{"formula": "reaction Ru(tmm)(CO)3(g) + 11/2 O2(g) → Ru(s) + 4 CO2(g) + 3 CO(g) + 3 H2O(g)", "case": "tmm: trimethylenemethane", "xc": "CCSD(T) with measured sublimation enthalpies", "ΔH_rxn(298 K) [eV]": -23.40}
{"formula": "Rh(111)-mediated conversion of the SiOC(CH3)(CHC(CH3)(O)) adsorbate to acetylacetonate and Si adspecies", "case": "acac: acetylacetonate", "xc": "harmonic transition-state theory on r²SCAN+rVV10//rev-vdW-DF2", "remark": "the same calculation in rev-vdW-DF2 missed its lab check on barriers; the slab's lower magnetic state isn't used", "log10(k_f/s⁻¹) at 200 °C": 3.8, "log10(k_f/s⁻¹) at 300 °C": 5.5, "log10(k_f/s⁻¹) at 400 °C": 6.7, "base-10 logarithm of the per-site reverse rate constant in s⁻¹ at 300 °C and unit coverages": 7.9}
{"formula": "bare a-InGaZnO4", "case": "C atom (bonded to 3 C and Ru; one of 2 alike) of intact adsorbed Ru(EtCp)2, coverage 0.86 per nm²", "xc": "r²SCAN ΔSCF on r²SCAN+rVV10 geometries", "remark": "its lab check passed, but had no case like this; one small patch, and a learned potential made the glass; a bond of the surface opens", "C 1s binding energy (referenced to the vacuum level of the adsorbate-free surface, calibrated to one measured line) [eV]": 291.35}
{"formula": "bare (0001) face of cobalt", "case": "HfCl4 adsorbed on a full inhibitor layer of (dimethylamino)trimethylsilane (bound by SiMe3(NMe2) → SiC5H14N* + ½ H2; 2.0 per nm²), 1.47 nm² cell", "xc": "transition-state theory on optB88-vdW//r²SCAN+rVV10", "remark": "not checked against measurements; it binds more strongly between the inhibitors; with estimated vibrations", "activation energy of non-dissociative desorption at 250 °C (Arrhenius) [eV]": 0.67, "log10 k_des (k_des in s⁻¹) for desorption of the intact molecule at 150 °C": 8.5, "log10 k_des (k_des in s⁻¹) for desorption of the intact molecule at 250 °C": 10.0, "log10 k_des (k_des in s⁻¹) for desorption of the intact molecule at 350 °C": 11.0}
{"formula": "the reaction Ti(N(CH3)2)2Cl2* + AlH2* → Ti(N(CH3)2)2Cl* + AlH2Cl* on Al-terminated γ-TiAl(110)", "xc": "optB88-vdW//rev-vdW-DF2", "remark": "the same calculation in rev-vdW-DF2 missed its lab check", "activation barrier from reactants adsorbed at infinite separation [eV]": 0.55}
{"formula": "loss of one N(CH3)2 ligand from Al(N(CH3)2)2(Cp)* to give Al(N(CH3)2)(Cp)* and N(CH3)2* on the Al/Rh termination of RhAl(110)", "xc": "harmonic transition-state theory on RPBE//rev-vdW-DF2", "log10(k_f/s⁻¹) at 200 °C": 12.0, "log10(k_f/s⁻¹) at 300 °C": 12.5, "log10(k_f/s⁻¹) at 400 °C": 12.9, "base-10 logarithm of the per-site reverse rate constant in s⁻¹ at 300 °C and unit coverages": 5.1, "log10 of the reactive sticking coefficient at 300 °C": -7.4}
{"formula": "beta-trisilicon tetranitride", "sg": "P6_3/m", "case": "vacant Si site (Va_Si), net spin 1 μB at charge -1 and 0 μB at charge -2", "xc": "r2SCAN", "remark": "from an extrapolated curve; such barriers missed their lab check, and real ones can be far lower", "ΔE_b for electron capture, q = -1 (classical, from potential energy curves along the configuration coordinate) [eV]": 2.22, "nonradiative hole capture barrier in the Marcus approximation, charge state -2 before capture [eV]": 0.08}
{"formula": "amorphous SiO2 with 4.1 OH/nm²", "case": "reaction O-H* + Mo(cht)(CO)3 → O-Mo(CO)3(cht·H)* (Mo(cht)(CO)3 = tricarbonyl(cycloheptatriene)molybdenum), 1.45 nm² cell, gas at 10 Pa", "xc": "transition-state theory on r²SCAN+rVV10", "remark": "this method missed its lab check on sticking probabilities; a lower path may exist; one patch of a glass that a learned potential made; the product can fall back, so it assumes a further step that takes 1 s; the slab has a lower form", "log10 of the net rate per site in s⁻¹ at 150 °C, ignoring competing reactions": -2.2, "log10 of the net rate per site in s⁻¹ at 250 °C, ignoring competing reactions": -4.4, "log10 of the net rate per site in s⁻¹ at 350 °C, ignoring competing reactions": -5.9, "log10 of the net rate per site in s⁻¹ at 450 °C, ignoring competing reactions": -7.0}
{"formula": "La_i in a-SiOCN:H (11% H)", "case": "charge +3, Fermi level at mid-gap, mean over cells' lowest sites", "xc": "DD-PBE0 on r²SCAN geometries", "remark": "not checked against measurements; the glass is a bond-switching model", "solution energy relative to an isolated La atom [eV]": -3.93}
{"formula": "reaction Ru(acac)3(g) + SiCl4(g) + 25/2 H2(g) → RuSi(s) + 15/2 C2H4(g) + 4 HCl(g) + 6 H2O(g)", "case": "acac: acetylacetonate", "xc": "RPBE//rev-vdW-DF2", "remark": "this method missed its lab check, putting depositions too far uphill", "ΔE_rxn (electronic) [eV]": -0.24, "reaction free energy ΔG(T = 200 °C, p_i = 1 bar for each gas) [eV]": -2.77, "reaction free energy ΔG(T = 300 °C, p_i = 1 bar for each gas) [eV]": -3.56, "reaction free energy ΔG(T = 400 °C, p_i = 1 bar for each gas) [eV]": -4.29}
{"formula": "In in place of one Cu atom 3.5 Å below the Al-terminated θ-CuAl2(001) surface", "xc": "rev-vdW-DF2", "remark": "this method missed its lab check on pure metals", "energy change on replacing one copper atom with indium drawn from gaseous InH3 less 3/2 H2, the removed atom going to solid copper [eV]": -0.22}
{"formula": "Au(111) (clean surface)", "case": "ordered monolayer of the thiol C10H5F17S (R-SH → RS* + ½ H2, R = 1H,1H,2H,2H-perfluorodecyl), 3.43 molecules per nm², 1 per cell", "xc": "optB88-vdW on rev-vdW-DF2 geometries", "remark": "not checked against measurements; noisy by about 0.05 eV; without the herringbone reconstruction", "work function Φ of the uncoated substrate [eV]": 5.49}
{"formula": "Al3Pd2", "sg": "P-3m1", "case": "vacant Al site (Va_Al)", "xc": "r2SCAN", "remark": "this method missed its lab check on diffusion in compounds", "effective defect formation energy in the stoichiometric compound at 300 °C [eV]": 1.98}
{"formula": "amorphous hydrogenated silicon with 10 at.% hydrogen content (simulated as H12Si108)", "case": "reaction Si-Si + H2O → Si-OH + H-Si of one molecule with one Si-Si bond, at one 2.37 Å bond picked as typical, with the attacked Si bonded to 4 Si, and the leaving Si to 4 Si at angles of 90°, 96° and 116° to the bond", "xc": "r²SCAN+rVV10", "remark": "barely checked against measurements; a learned potential made the glass; probably about 0.2 eV too low, to judge by coupled cluster on molecules; the highest of 2 saddles; a higher saddle may lie on the way", "energy barrier relative to the most stable pre-reaction complex at the bond [eV]": 1.25}
{"formula": "scandium trialuminide", "sg": "Pm-3m", "case": "bound Ar–vacancy pair, with the vacancy on the Sc site,, Ar next to 12 Al, including the vacancy's formation, Ar taken from Ar gas, removed Sc referred to the pure element", "xc": "PBEsol on rescaled r²SCAN geometries", "remark": "not checked against measurements", "solution energy E_sol excluding zero-point energy [eV]": 5.87, "solution energy including r2SCAN zero-point energy [eV]": 5.91}
{"formula": "fluorosilicate glass (SiOF) with 7% F (modelled as Si36F8O68)", "case": "reaction Si-O + HCl → Si-Cl + H-O of one molecule with one Si-O bond, at one 1.59 Å bond picked as typical, with the attacked Si bonded to 1 F and 3 O, and the leaving O to 2 Si at an angle of 153° to the bond", "xc": "r²SCAN+rVV10", "remark": "this method missed its lab check on reaction energies; the glass is a bond-switching model; the attacked bond doesn't fully break", "ΔE_r with respect to the isolated gas molecule and the empty glass host (exothermic if < 0) [eV]": 1.08}
{"formula": "the fcc Ir(111) / about 15 Å of melt-quenched TiN / fcc Ir(111) junction", "case": "the lowest in energy of 3 small samples, listed from the bottom up, close-packed rows parallel, the two leads aligned", "xc": "PBEsol + Landauer transport", "remark": "the same calculation in r2SCAN missed its lab check on sharp joins of pure metals; a learned potential made the glass", "resistance-area product [fΩ m²]": 6.66, "mean reflection coefficient for electrons [%]": 92.8, "Landauer conductance per unit area [×10¹⁵ S/m²]": 0.1393}
{"formula": "free-standing (101) slab of polar orthorhombic (Pca21) HfO2 with 8 cation layers", "case": "polar axis c, with 1 × (Cl⁻ added on the positive face and H⁺ added on the negative face) per 36 Å² cell", "xc": "HSE06 on r²SCAN+rVV10 geometries", "remark": "not checked against measurements; sensitive to the arrangement of H; the k-mesh can miss a band edge", "χ (bulk CBM, P⁺ surface) [eV]": 2.19, "electron affinity χ of the negatively poled surface, referenced to the bulk conduction band minimum [eV]": 0.69}
{"formula": "•Ga≡N3 defect near the interface of SiO2 on polar-face Al0.25Ga0.75N", "case": "0.6 Å into the Al0.25Ga0.75N from interface 1, the metal face, (0001), of Al0.25Ga0.75N against SiO2, total charge +1, reaction: Ga-H + H on an anion → bare Ga + H2", "xc": "r2SCAN", "remark": "one path at one site in one model; the reactants have a lower arrangement; only H's modes are counted, with one too many at the saddle; not checked against measurements", "ZPE correction to the forward barrier (H) [eV]": -0.102, "ZPE correction to the forward barrier (D) [eV]": -0.072, "change in reverse barrier height due to zero-point energy, H case [eV]": -0.002, "ZPE correction to the reverse activation energy (D) [eV]": -0.001, "ZPE(final state) − ZPE(initial state), H isotope [eV]": -0.099, "zero-point vibrational energy (ZPVE) correction to the energy of reaction, deuterium case [eV]": -0.070}
{"formula": "indium gallium oxide (amorphous, 1 In per 2 Ga)", "case": "In atom (with a share of the trapped electrons; neighbours O at 2.13, 2.15 and 2.36 Å; nearest metal Ga at 2.79 Å; 1.96 Å from the defect) at an O vacancy holding one H (charge -1; as H on metal; the missing O was bonded to 2 In and 1 Ga; nearest metals Ga at 1.5 Å, In at 2.0 Å, In at 2.4 Å, Ga at 3.0 Å and Ga at 3.4 Å)", "xc": "LAK ΔSCF on r²SCAN geometries", "remark": "not checked against measurements; a learned potential made the glass; metals trap two of the electrons, and in HSE06 such forms are almost never as stable as charge +1; without the cell's charged background, about 0.2 eV higher per unit of positive charge", "In 3d BE shift vs. mean In BE of the defect-free film [eV]": -0.72}
{"formula": "reaction Ni(CH2CHCH2)(Cp)* → Ni(Cp)* + CH2CHCH2* on Si-terminated NiSi2(111)", "xc": "r²SCAN+rVV10//rev-vdW-DF2", "remark": "this method puts whole depositions too far uphill", "reaction energy with each species adsorbed separately [eV]": -1.28}
{"formula": "bcc Mo Σ3(110) twist GB with N solute", "case": "interstitial, 4.75 solute atoms per nm²", "xc": "PBEsol + Landauer transport", "remark": "the same calculation in r2SCAN missed its lab check on pure metals' clean boundaries; may not be converged", "added area-specific resistance vs. the undoped boundary [fΩ m²]": 0.149, "resistance-area product [fΩ m²]": 0.890, "mean reflection coefficient for electrons [%]": 51.6, "Landauer conductance per unit area [×10¹⁵ S/m²]": 0.5797}
{"formula": "aqueous cleavage of the Si-N bond of Si(SiH3)(NH2)2-NHSiH3 (a cluster model of silicon-rich nitride) by water (helped by H3PO4)", "case": "3 further explicit waters, etchant at 1 mol/L, associative path", "xc": "r²SCAN-D4/SMD//B3LYP-D4", "remark": "this method missed its lab check", "Gibbs free energy of the third intermediate (adduct) relative to the separated reactants at 25 °C [kJ mol⁻¹]": -29.0, "ΔG of adduct intermediate IM4 with respect to the separate reactants at 25 °C [kJ mol⁻¹]": -35.8, "Gibbs free energy of the fifth transition state (Si–N bond cleavage) relative to the separated reactants at 25 °C [kJ mol⁻¹]": -30.6, "Gibbs free energy of the product complex relative to the separated reactants at 25 °C [kJ mol⁻¹]": -92.4}
{"formula": "fluorite calcium difluoride", "case": "Mg at an interstitial site (Mg_i)", "xc": "DD-RSH-CAM", "remark": "a lower state may be missing; the guest may have taken a host atom's site; the carriers may be the host's own; a further charge may be stable; this method missed its lab check", "minimum stable charge state [e]": 0.00}
{"formula": "neodymium-doped Hf0.5Zr0.5O2, monoclinic P21/c polymorph, 18.8% cation-site substitution, 4.69% of O sites vacant as compensation", "case": "stress-free, one quasi-random Hf13Zr13Nd6O61 cell", "xc": "r²SCAN+rVV10", "remark": "a more distorted form of the stress-free monoclinic phase is lower", "effective coordination number (ECN) of Nd": 6.6, "mean bond length around Nd [Å]": 2.360, "effective coordination number (ECN) of Hf": 6.5, "mean bond length around Hf [Å]": 2.130, "effective coordination number (ECN) of Zr": 6.2, "mean bond length around Zr [Å]": 2.124}
{"formula": "3C-SiC (F-43m) with Ga on 3.12% of the C sites (1.5×10²¹ cm⁻³)", "case": "periodic array of neutral dopants, at the undoped r2SCAN lattice, no spin-orbit coupling", "xc": "TASK on r²SCAN geometries", "remark": "not checked against measurements; the valence band edge is ill-defined", "theoretical mean energy of the second-lowest minority-spin impurity band in the gap (above the valence band edge) [eV]": 1.21, "theoretical bottom of the second-lowest minority-spin impurity band in the gap (above the valence band edge) [eV]": 1.08, "theoretical top of the second-lowest minority-spin impurity band in the gap (above the valence band edge) [eV]": 1.40, "filling of the second-lowest minority-spin impurity band in the gap [%]": 52, "share on Ga of the second-lowest minority-spin impurity band in the gap [%]": 30, "percentage of the second-lowest-energy minority-spin dopant-induced gap band residing on atoms next to gallium [%]": 24}
{"formula": "H-covered Si(110)", "case": "reaction GeCl2(g) + H* → GeHCl2* (insertion in a surface bond) at a surface Si atom, 1.25 nm² cell", "xc": "transition-state theory on ωB97M-V//r²SCAN+rVV10 with a CCSD(T) cluster correction", "remark": "not checked against measurements", "decadic logarithm of the rate per available site in 1/s, from the gas phase over the barrier, at 1 Torr and 400 °C": -5.9, "decadic logarithm of the rate per available site in 1/s, from the gas phase over the barrier, at 1 Torr and 600 °C": -4.1, "decadic logarithm of the rate per available site in 1/s, from the gas phase over the barrier, at 1 Torr and 800 °C": -3.0, "decadic logarithm of the rate per available site in 1/s, from the gas phase over the barrier, at 1 Torr and 1000 °C": -2.2, "log10 of the rate coefficient in s⁻¹ for crossing the barrier out of the adsorbed state at 400 °C": 2.3, "log10 of the rate coefficient in s⁻¹ for crossing the barrier out of the adsorbed state at 600 °C": 4.6}
{"formula": "the gas-phase ion-pair formation e⁻ + ZnMe(NHtBu) → ZnMe⁻ + NHtBu⁺ (rearranged) + e⁻", "xc": "B2GP-PLYP-D3(BJ)//ωB97X-D3(BJ)", "remark": "not checked against measurements", "thermochemical threshold at 0 K [eV]": 7.54}
{"formula": "Y + Hf system (two neutral atoms in free space)", "case": "lowest electronic state found, spin-unrestricted", "xc": "scalar-relativistic r²SCAN", "net number of unpaired spins at a separation of 0.8 Å": 1, "net number of unpaired spins at a separation of 0.9 Å": 3, "net number of unpaired spins at a separation of 1 Å": 1, "net number of unpaired spins at a separation of 1.1 Å": 1, "net number of unpaired spins at a separation of 1.2 Å": 3, "net number of unpaired spins at a separation of 1.3 Å": 3}
{"formula": "MFM capacitor at V = 0 (film: Pca21 Hf0.5Zr0.5O2 (001), both electrodes: Mo (110))", "case": "8 cation planes thick, ordered alloy, bcc Mo strained to fit the film, abrupt single-domain model, polarization counted from cubic fluorite, polarized from bottom to top, with one O vacancy between cation planes 2 and 3 from the bottom, on a site that is fourfold in the bulk, one per 79 Å², neutral cell, planes counted from the interface that the polarization points away from", "xc": "r²SCAN+rVV10", "remark": "not checked against measurements", "layer-resolved out-of-plane cation–anion polar shift (cation layer 2) [Å]": 0.25, "layer-resolved out-of-plane cation–anion polar shift (cation layer 3) [Å]": 0.28, "layer-resolved out-of-plane cation–anion polar shift (cation layer 4) [Å]": 0.28, "layer-resolved out-of-plane cation–anion polar shift (cation layer 5) [Å]": 0.29, "layer-resolved out-of-plane cation–anion polar shift (cation layer 6) [Å]": 0.29, "layer-resolved out-of-plane cation–anion polar shift (cation layer 7) [Å]": 0.28}
{"formula": "amorphous multicomponent oxide with In, Ga and Zn cations in a mole ratio of 4:2:3", "case": "O atom (bonded to 2 In and 1 Ga; 2.57 Å from the defect) at interstitial H (charge -1; as H on metal; nearest metals In at 1.8 Å, Zn at 1.8 Å, Ga at 2.8 Å, In at 2.9 Å and Zn at 3.0 Å)", "xc": "r2SCAN", "remark": "such values missed their lab check; a learned potential made the glass; usually not the lowest form at this charge", "nuclear quadrupole coupling constant C_Q of ¹⁷O [MHz]": 4.91, "quadrupolar asymmetry parameter η_Q": 0.76}
{"formula": "B2 AlIr", "case": "r2SCAN structure", "xc": "LAK", "resistivity–mean free path product, constant-λ approximation [×10⁻¹⁶ Ω m²]": 26.5}